DFT results

trigonal YScC [No. 156] | r2SCAN+rVV10 | Drude plasma energy ħΩ_p: 1.42 eV | vF,rms: 1.76 ×10⁵ m/s | interconnect figure of merit ρλ: 45.2 ×10⁻¹⁶ Ω m² | minimum unscreened plasma frequency: 0.97 eV | largest intraband plasma frequency: 1.60 eV | ρλ along the most favorable axis: 35.7 ×10⁻¹⁶ Ω m²
monoclinic Ba2Ag2Ga [No. 12] | r2SCAN | Drude plasma energy ħΩ_p: 2.01 eV | vF,rms: 2.93 ×10⁵ m/s | interconnect figure of merit ρλ: 39.6 ×10⁻¹⁶ Ω m² | minimum unscreened plasma frequency: 1.35 eV | largest intraband plasma frequency: 2.44 eV | ρλ along the most favorable axis: 29.3 ×10⁻¹⁶ Ω m²